TiS in P6$_3$/mmc, biaxial ε$_∥$ = -1.6%, (10$\bar{1}$0) plane by r2SCAN => ⟨v$_F$⟩ 2.840 10⁵ m/s, ΔE vs. the undeformed cell 5.920 meV/atom, ⟨σ$_∥$⟩ (tension positive) -4.258 GPa